First-principles data

r2SCAN run on amorphous multicomponent oxide with In, Ga and Zn cations in a mole ratio of 4:2:3, O atom (bonded to 1 In and 2 Zn; 3.58 Å from the defect) at an O vacancy (charge 0; the missing O was bonded to 3 In and 1 Zn; nearest metals In at 1.9 Å, In at 2.2 Å, Zn at 2.3 Å, In at 2.3 Å and Zn at 3.2 Å) (remark: such values missed their lab check; a learned potential made the glass; it may ionize in a larger cell) finished: nuclear quadrupole coupling constant C_Q of ¹⁷O = 4.06 MHz, EFG asymmetry parameter η = 0.83
r2SCAN run on amorphous InGaZnO4, O atom (bonded to 2 In and 1 Ga; 2.81 Å from the defect) at an O vacancy (charge +2; the missing O was bonded to 2 In and 1 Ga; nearest metals Ga at 2.1 Å, In at 2.5 Å, In at 2.5 Å, Ga at 2.6 Å and Ga at 3.3 Å) (remark: such values missed their lab check; a learned potential made the glass) finished: nuclear quadrupole coupling constant C_Q of ¹⁷O = 3.95 MHz, EFG asymmetry parameter η = 0.04
HSE06 on r²SCAN geometries run on amorphous multicomponent oxide with In, Ga and Zn cations in a mole ratio of 10:1:1, O atom (bonded to 3 In and 1 Zn at 2.00 to 2.41 Å), undefected host, quenched structure no. 3 (remark: such values missed their lab check; a learned potential made the glass; the sign means little, as η is near 1) finished: nuclear quadrupole coupling constant C_Q of ¹⁷O = -1.42 MHz
r2SCAN run on amorphous multicomponent oxide with In, Ga and Zn cations in a mole ratio of 1:3:6, O atom (neighbours Zn at 1.85 Å (which has 3 O), Zn at 1.90 Å (4 O), Zn at 1.94 Å (4 O); 2.81 Å from the defect) at an O vacancy (charge 0; the missing O was bonded to 1 In, 1 Ga and 1 Zn; nearest metals Ga at 1.7 Å, In at 1.8 Å, Zn at 2.5 Å, Zn at 3.3 Å and Zn at 3.5 Å) (remark: such values missed their lab check; a learned potential made the glass) finished: nuclear quadrupole coupling constant C_Q of ¹⁷O = 4.44 MHz, EFG asymmetry parameter η = 0.59
HSE06 on r²SCAN geometries run on amorphous indium-gallium oxide (2:1 In:Ga), O atom (bonded to 2 In and 1 Ga; 3.44 Å from the defect) at interstitial H (charge -1; as a hydroxyl; nearest metals In at 2.4 Å, In at 2.5 Å, In at 2.6 Å, Ga at 2.8 Å and In at 3.1 Å) (remark: such values missed their lab check; a learned potential made the glass; the structure isn't a minimum in HSE06; it may ionize in a larger cell; metals trap two of the electrons, and in HSE06 such forms are almost never as stable as charge +1) finished: nuclear quadrupole coupling constant C_Q of ¹⁷O = 3.17 MHz
r²SCAN with semicore states run on amorphous Ga-Zn oxide (Ga:Zn = 1:5), O atom (bonded to 1 Ga and 2 Zn at 1.85 to 1.93 Å), defect-free, quenched sample 2 (remark: such values missed their lab check; a learned potential made the glass) finished: nuclear quadrupole coupling constant C_Q of ¹⁷O = 3.53 MHz
HSE06 on r²SCAN geometries run on amorphous multicomponent oxide with In, Ga and Zn cations in a mole ratio of 1:2:1, O atom (bonded to 2 Ga and 1 Zn; 2.53 Å from the defect) at interstitial H (charge -1; as H on metal; nearest metals In at 1.8 Å, Ga at 2.2 Å, Ga at 2.7 Å, Zn at 3.1 Å and In at 3.1 Å) (remark: such values missed their lab check; a learned potential made the glass; usually not the lowest form at this charge) finished: nuclear quadrupole coupling constant C_Q of ¹⁷O = 5.90 MHz
LAK on r²SCAN geometries run on amorphous indium-gallium oxide (1:1 In:Ga), O atom (bonded to 1 In and 2 Ga at 1.86 to 2.18 Å), undefected host, quenched structure no. 3 (remark: such values missed their lab check; a learned potential made the glass) finished: nuclear quadrupole coupling constant C_Q of ¹⁷O = 5.29 MHz
r2SCAN run on amorphous multicomponent oxide with In, Ga and Zn cations in a mole ratio of 3:1:1, O atom (bonded to 2 In, 1 Ga and 1 Zn at 1.91 to 2.51 Å), undefected host, quenched structure no. 3 (remark: such values missed their lab check; a learned potential made the glass) finished: nuclear quadrupole coupling constant C_Q of ¹⁷O = 1.94 MHz, EFG asymmetry parameter η = 0.39
HSE06 on r²SCAN geometries run on amorphous multicomponent oxide with In, Ga and Zn cations in a mole ratio of 2:1:3, O atom (bonded to 1 In, 1 Ga and 2 Zn; 3.05 Å from the defect) at interstitial H (charge -1; as a hydroxyl; nearest metals Zn at 2.4 Å, Zn at 2.5 Å, In at 2.6 Å, In at 2.6 Å and In at 2.7 Å) (remark: such values missed their lab check; a learned potential made the glass; metals trap two of the electrons, and in HSE06 such forms are almost never as stable as charge +1; includes a lasting rearrangement of the glass) finished: nuclear quadrupole coupling constant C_Q of ¹⁷O = 3.51 MHz
HSE06 on r²SCAN geometries run on amorphous multicomponent oxide with In, Ga and Zn cations in a mole ratio of 5:1:6, O atom (bonded to 2 In and 2 Zn; 3.47 Å from the defect) at interstitial H (charge -1; as H on metal; nearest metals Zn at 1.7 Å, Zn at 1.8 Å, In at 2.6 Å, In at 2.9 Å and Ga at 3.0 Å) (remark: such values missed their lab check; a learned potential made the glass; usually not the lowest form at this charge) finished: nuclear quadrupole coupling constant C_Q of ¹⁷O = -1.40 MHz
HSE06 on r²SCAN geometries run on amorphous multicomponent oxide with In, Ga and Zn cations in a mole ratio of 2:2:1, O atom (bonded to 2 In and 1 Ga at 1.84 to 2.23 Å), undefected host, quenched structure no. 8 (remark: such values missed their lab check; a learned potential made the glass) finished: nuclear quadrupole coupling constant C_Q of ¹⁷O = 3.23 MHz
HSE06 on r²SCAN geometries run on amorphous indium-zinc oxide (1:1 In:Zn), O atom (bonded to 1 In and 3 Zn; to 2 In and 3 Zn without the defect; 2.41 Å from the defect) at an O vacancy (charge +2; the missing O was bonded to 2 In and 2 Zn; nearest metals Zn at 2.1 Å, In at 2.3 Å, In at 2.5 Å, Zn at 3.0 Å and Zn at 3.1 Å) (remark: such values missed their lab check; a learned potential made the glass; the sign means little, as η is near 1) finished: nuclear quadrupole coupling constant C_Q of ¹⁷O = -1.48 MHz
HSE06 on r²SCAN geometries run on amorphous indium-gallium oxide (3:1 In:Ga), O atom (bonded to 3 In at 2.06 to 2.14 Å), undefected host, quenched structure no. 2 (remark: such values missed their lab check; a learned potential made the glass) finished: nuclear quadrupole coupling constant C_Q of ¹⁷O = -3.23 MHz
LAK on r²SCAN geometries run on amorphous multicomponent oxide with In, Ga and Zn cations in a mole ratio of 5:1:3, O atom (bonded to 2 In, 1 Ga and 1 Zn at 1.89 to 2.27 Å), undefected host, quenched structure no. 3 (remark: such values missed their lab check; a learned potential made the glass) finished: nuclear quadrupole coupling constant C_Q of ¹⁷O = 1.91 MHz
LAK on r²SCAN geometries run on amorphous multicomponent oxide with In, Ga and Zn cations in a mole ratio of 3:1:2, O atom (bonded to 1 In, 1 Ga and 2 Zn; 2.50 Å from the defect) at an O vacancy holding two H (charge 0; as two H on metals; the missing O was bonded to 1 In, 1 Ga and 2 Zn; nearest metals Zn at 1.9 Å, Ga at 1.9 Å, Zn at 2.2 Å, In at 2.8 Å and Ga at 3.4 Å) (remark: such values missed their lab check; a learned potential made the glass) finished: nuclear quadrupole coupling constant C_Q of ¹⁷O = -2.03 MHz
LAK on r²SCAN geometries run on amorphous multicomponent oxide with In, Ga and Zn cations in a mole ratio of 2:1:1, O atom (bonded to 2 In and 2 Ga; 2.95 Å from the defect) at an O vacancy (charge 0; the missing O was bonded to 2 Ga and 1 Zn; nearest metals Ga at 1.4 Å, Ga at 1.5 Å, Zn at 2.1 Å, Ga at 2.8 Å and Ga at 3.7 Å) (remark: such values missed their lab check; a learned potential made the glass) finished: nuclear quadrupole coupling constant C_Q of ¹⁷O = 1.36 MHz
LAK on r²SCAN geometries run on non-crystalline In2O3, O atom (bonded to 4 In; 3.03 Å from the defect) at an O vacancy (charge 0; the missing O was bonded to 3 In; nearest metals In at 1.5 Å, In at 1.8 Å, In at 3.0 Å, In at 3.6 Å and In at 3.7 Å) (remark: such values missed their lab check; a learned potential made the glass) finished: nuclear quadrupole coupling constant C_Q of ¹⁷O = 1.81 MHz
r2SCAN run on amorphous In-Zn oxide (In:Zn = 2:1), O atom (bonded to 2 In and 1 Zn; 2.90 Å from the defect) at an O vacancy holding one H (charge +1; as H on metal; the missing O was bonded to 4 In; nearest metals In at 2.1 Å, In at 2.2 Å, In at 2.6 Å, In at 3.0 Å and In at 3.5 Å) (remark: such values missed their lab check; a learned potential made the glass) finished: nuclear quadrupole coupling constant C_Q of ¹⁷O = 5.13 MHz, EFG asymmetry parameter η = 0.76
LAK on r²SCAN geometries run on amorphous multicomponent oxide with In, Ga and Zn cations in a mole ratio of 1:1:2, O atom (bonded to 1 In, 1 Ga and 2 Zn; 3.88 Å from the defect) at an O vacancy (charge +2; the missing O was bonded to 2 Ga and 1 Zn; nearest metals Ga at 1.7 Å, Zn at 1.9 Å, Ga at 1.9 Å, Zn at 3.3 Å and In at 3.3 Å) (remark: such values missed their lab check; a learned potential made the glass; the structure isn't a minimum in HSE06; includes a lasting rearrangement of the glass) finished: nuclear quadrupole coupling constant C_Q of ¹⁷O = 2.75 MHz
LAK on r²SCAN geometries run on amorphous multicomponent oxide with In, Ga and Zn cations in a mole ratio of 1:1:4, O atom (bonded to 1 In, 1 Ga and 2 Zn; 2.88 Å from the defect) at an O vacancy holding two H (charge +2; as one H on metal and a hydroxyl; the missing O was bonded to 1 Ga and 2 Zn; nearest metals Ga at 1.8 Å, Zn at 1.9 Å, Zn at 2.9 Å, Ga at 3.3 Å and Zn at 3.4 Å) (remark: such values missed their lab check; a learned potential made the glass) finished: nuclear quadrupole coupling constant C_Q of ¹⁷O = 1.91 MHz
r2SCAN run on amorphous multicomponent oxide with In, Ga and Zn cations in a mole ratio of 1:4:1, O atom (bonded to 1 In and 2 Ga; 2.91 Å from the defect) at interstitial H (charge +1; as a hydroxyl; nearest metals Ga at 2.5 Å, In at 2.7 Å, Ga at 2.8 Å, In at 3.1 Å and Ga at 3.2 Å) (remark: such values missed their lab check; a learned potential made the glass) finished: nuclear quadrupole coupling constant C_Q of ¹⁷O = 3.81 MHz, EFG asymmetry parameter η = 0.10
HSE06 on r²SCAN geometries run on amorphous In-Ga-Zn oxide (In:Ga:Zn = 2:3:1), O atom (bonded to 1 In and 2 Ga; 3.66 Å from the defect) at interstitial H (charge -1; as a hydroxyl; nearest metals Ga at 2.5 Å, Ga at 2.7 Å, In at 2.8 Å, In at 3.0 Å and Ga at 3.2 Å) (remark: such values missed their lab check; a learned potential made the glass; it may ionize in a larger cell; metals trap two of the electrons, and in HSE06 such forms are almost never as stable as charge +1) finished: nuclear quadrupole coupling constant C_Q of ¹⁷O = 5.24 MHz
LAK on r²SCAN geometries run on amorphous indium-zinc oxide (1:3 In:Zn), O atom (bonded to 1 In and 3 Zn at 1.94 to 2.11 Å), undefected host, quenched structure no. 1 (remark: such values missed their lab check; a learned potential made the glass) finished: nuclear quadrupole coupling constant C_Q of ¹⁷O = 4.12 MHz